DFT results

According to VASP (PBEsol, Makov-Payne), three-coordinated O vacancy next to Sn and La dopants in HfO₂ (Δμ(O) = −1 eV) has a thermal trap depth of the first electron of 1.61 eV, a structural relaxation energy associated with the first electron of 1.33 eV, an effective electron correlation energy U of -0.411 eV and a binding energy E_bind of 1.90 eV.